Simulation summary

DFT-r2SCAN gives PdSrSi (space group P2₁/c, #14) an average volume of strontium atoms by Bader partitioning of 19.7 Å^3, an average volume of palladium atoms by Bader partitioning of 26.0 Å^3 and an average volume of silicon atoms by Bader partitioning of 23.4 Å^3.
DFT-r2SCAN predicts that Zn₄Ba₃Ge₄ (space group Immm, #71) has an average volume of barium atoms by Bader partitioning of 27.4 Å^3, an average volume of zinc atoms by Bader partitioning of 19.4 Å^3 and an average volume of germanium atoms by Bader partitioning of 28.0 Å^3.
r2SCAN+rVV10 gives C₁₈H₁₂O₁₄Y₂ (space group P1̄, #2) an average volume of yttrium atoms by Bader partitioning of 12.0 Å^3, an average volume of hydrogen atoms by Bader partitioning of 4.6 Å^3, an average volume of carbon atoms by Bader partitioning of 9.2 Å^3 and an average volume of oxygen atoms by Bader partitioning of 15.9 Å^3.
r2SCAN+rVV10 gives 1T-NiTe₂ (space group P3̄m1, #164) an average volume of nickel atoms by Bader partitioning of 12.5 Å^3 and an average volume of tellurium atoms by Bader partitioning of 27.7 Å^3.
r2SCAN+rVV10 gives Tl₂LiNaCl₈ (space group I4̄, #82) an average volume of sodium atoms by Bader partitioning of 9.5 Å^3, an average volume of lithium atoms by Bader partitioning of 4.3 Å^3, an average volume of thallium atoms by Bader partitioning of 19.7 Å^3 and an average volume of chlorine atoms by Bader partitioning of 31.0 Å^3.
r2SCAN+rVV10 predicts that BiCa₄As₂ (space group I4̄2d, #122) has an average volume of calcium atoms by Bader partitioning of 14.9 Å^3, an average volume of bismuth atoms by Bader partitioning of 48.0 Å^3 and an average volume of arsenic atoms by Bader partitioning of 41.3 Å^3.
DFT-r2SCAN gives Mn₅WNb₄ (space group P4/mmm, #123) an average volume of niobium atoms by Bader partitioning of 14.0 Å^3, an average volume of tungsten atoms by Bader partitioning of 16.1 Å^3 and an average volume of manganese atoms by Bader partitioning of 13.5 Å^3.
r2SCAN+rVV10 predicts that Y₂BaSe₄ (space group Cmcm, #63) has an average volume of barium atoms by Bader partitioning of 26.8 Å^3, an average volume of yttrium atoms by Bader partitioning of 15.3 Å^3 and an average volume of selenium atoms by Bader partitioning of 36.1 Å^3.
DFT-r2SCAN predicts that Sc5HfCu6 (space group Cmmm) has an average volume of scandium atoms by Bader partitioning of 11.6 Å^3, an average volume of hafnium atoms by Bader partitioning of 15.5 Å^3 and an average volume of copper atoms by Bader partitioning of 21.6 Å^3.
r2SCAN+rVV10 predicts that MgCsSbTe₃ (space group P2₁/m, #11) has an average volume of cesium atoms by Bader partitioning of 40.1 Å^3, an average volume of magnesium atoms by Bader partitioning of 7.3 Å^3, an average volume of antimony atoms by Bader partitioning of 25.8 Å^3 and an average volume of tellurium atoms by Bader partitioning of 50.3 Å^3.
DFT-r2SCAN gives TbAsSe (space group Pnma, #62) an average volume of terbium atoms by Bader partitioning of 16.2 Å^3, an average volume of arsenic atoms by Bader partitioning of 23.4 Å^3 and an average volume of selenium atoms by Bader partitioning of 27.9 Å^3.
r2SCAN+rVV10 gives La₂BaS₄ (space group Cmcm, #63) an average volume of barium atoms by Bader partitioning of 27.1 Å^3, an average volume of lanthanum atoms by Bader partitioning of 21.4 Å^3 and an average volume of sulfur atoms by Bader partitioning of 33.4 Å^3.
DFT-r2SCAN gives SnZn₄Au₃La₂ (space group P4̄m2, #115) an average volume of lanthanum atoms by Bader partitioning of 23.0 Å^3, an average volume of gold atoms by Bader partitioning of 26.4 Å^3, an average volume of zinc atoms by Bader partitioning of 15.5 Å^3 and an average volume of tin atoms by Bader partitioning of 24.1 Å^3.
DFT-r2SCAN gives NiIr2 (space group P-3m1) an average volume of nickel atoms by Bader partitioning of 10.2 Å^3 and an average volume of iridium atoms by Bader partitioning of 14.7 Å^3.
DFT-r2SCAN predicts that Ni₅Y₂P₃ (space group Cmc2₁, #36) has an average volume of yttrium atoms by Bader partitioning of 14.7 Å^3, an average volume of nickel atoms by Bader partitioning of 13.1 Å^3 and an average volume of phosphorus atoms by Bader partitioning of 16.5 Å^3.
r2SCAN+rVV10 predicts that YLa₃Te₆ (space group R3̄, #148) has an average volume of lanthanum atoms by Bader partitioning of 24.4 Å^3, an average volume of yttrium atoms by Bader partitioning of 16.2 Å^3 and an average volume of tellurium atoms by Bader partitioning of 46.8 Å^3.
DFT-r2SCAN gives BiPd₂Sb (space group P6̄m2, #187) an average volume of palladium atoms by Bader partitioning of 19.1 Å^3, an average volume of bismuth atoms by Bader partitioning of 24.5 Å^3 and an average volume of antimony atoms by Bader partitioning of 23.9 Å^3.
DFT-r2SCAN gives FeMn₄V₅ (space group P4/mmm, #123) an average volume of vanadium atoms by Bader partitioning of 11.5 Å^3, an average volume of manganese atoms by Bader partitioning of 14.9 Å^3 and an average volume of iron atoms by Bader partitioning of 15.2 Å^3.
DFT-r2SCAN predicts that Zn₂Mg₃Y₂ (space group C2/m, #12) has an average volume of yttrium atoms by Bader partitioning of 19.5 Å^3, an average volume of magnesium atoms by Bader partitioning of 16.4 Å^3 and an average volume of zinc atoms by Bader partitioning of 36.6 Å^3.
DFT-r2SCAN gives Nb₅TiSb₂ (space group P4̄m2, #115) an average volume of titanium atoms by Bader partitioning of 11.6 Å^3, an average volume of niobium atoms by Bader partitioning of 17.3 Å^3 and an average volume of antimony atoms by Bader partitioning of 23.9 Å^3.
DFT-r2SCAN predicts that SrScPt2Zn2 (space group P-3m1) has an average volume of strontium atoms by Bader partitioning of 20.1 Å^3, an average volume of scandium atoms by Bader partitioning of 10.7 Å^3, an average volume of platinum atoms by Bader partitioning of 29.4 Å^3 and an average volume of zinc atoms by Bader partitioning of 16.8 Å^3.
r2SCAN+rVV10 predicts that C₂₂H₂₂MnN₈O₆S₂ (space group P1̄, #2) has an average volume of manganese atoms by Bader partitioning of 10.2 Å^3, an average volume of carbon atoms by Bader partitioning of 11.1 Å^3, an average volume of oxygen atoms by Bader partitioning of 16.9 Å^3, an average volume of nitrogen atoms by Bader partitioning of 14.6 Å^3, an average volume of hydrogen atoms by Bader partitioning of 5.5 Å^3 and an average volume of sulfur atoms by Bader partitioning of 5.1 Å^3.
DFT-r2SCAN gives Pd5SbAs (space group P4/mmm) an average volume of palladium atoms by Bader partitioning of 16.5 Å^3, an average volume of antimony atoms by Bader partitioning of 18.0 Å^3 and an average volume of arsenic atoms by Bader partitioning of 14.4 Å^3.
DFT-r2SCAN gives NbTiMg (space group P4/nmm, #129) an average volume of magnesium atoms by Bader partitioning of 14.6 Å^3, an average volume of titanium atoms by Bader partitioning of 18.7 Å^3 and an average volume of niobium atoms by Bader partitioning of 24.4 Å^3.
r2SCAN+rVV10 gives Dy3NTe3 (space group P21/c) an average volume of dysprosium atoms by Bader partitioning of 17.1 Å^3, an average volume of nitrogen atoms by Bader partitioning of 16.1 Å^3 and an average volume of tellurium atoms by Bader partitioning of 42.4 Å^3.
DFT-r2SCAN predicts that GaOsThY (space group Amm2, #38) has an average volume of yttrium atoms by Bader partitioning of 16.9 Å^3, an average volume of thorium atoms by Bader partitioning of 24.0 Å^3, an average volume of osmium atoms by Bader partitioning of 28.5 Å^3 and an average volume of gallium atoms by Bader partitioning of 24.2 Å^3.
r2SCAN+rVV10 predicts that RbLiHgSe2 (space group I-4m2) has an average volume of rubidium atoms by Bader partitioning of 28.4 Å^3, an average volume of lithium atoms by Bader partitioning of 3.8 Å^3, an average volume of mercury atoms by Bader partitioning of 26.3 Å^3 and an average volume of selenium atoms by Bader partitioning of 36.6 Å^3.
DFT-r2SCAN predicts that Mn₂Ca₂P₂N (space group C2/m, #12) has an average volume of calcium atoms by Bader partitioning of 13.2 Å^3, an average volume of manganese atoms by Bader partitioning of 11.8 Å^3, an average volume of phosphorus atoms by Bader partitioning of 27.0 Å^3 and an average volume of nitrogen atoms by Bader partitioning of 15.2 Å^3.
DFT-r2SCAN gives Zn₂IrSr₃ (space group Pnma, #62) an average volume of strontium atoms by Bader partitioning of 24.0 Å^3, an average volume of iridium atoms by Bader partitioning of 35.4 Å^3 and an average volume of zinc atoms by Bader partitioning of 36.5 Å^3.
DFT-r2SCAN gives Ag₂CuSr₃ (space group Pnma, #62) an average volume of strontium atoms by Bader partitioning of 24.1 Å^3, an average volume of copper atoms by Bader partitioning of 26.7 Å^3 and an average volume of silver atoms by Bader partitioning of 43.3 Å^3.
DFT-r2SCAN gives SnAl₃Hf₁₂ (space group P4/mmm, #123) an average volume of hafnium atoms by Bader partitioning of 19.6 Å^3, an average volume of aluminum atoms by Bader partitioning of 21.4 Å^3 and an average volume of tin atoms by Bader partitioning of 28.3 Å^3.
r2SCAN+rVV10 gives IrCa₃ (space group Cmcm, #63) an average volume of calcium atoms by Bader partitioning of 19.8 Å^3 and an average volume of iridium atoms by Bader partitioning of 55.7 Å^3.